Benchmark for Pb2Cu(BO3)2 (P21/c)

### Density
| source | value | notes |
|---|---|---|
| r2SCAN+U | 7.08 g/cm³ | calculated |
| r²SCAN | 7.09 g/cm³ | calculated |
| lab | 7.172 g/cm³ | X-ray density |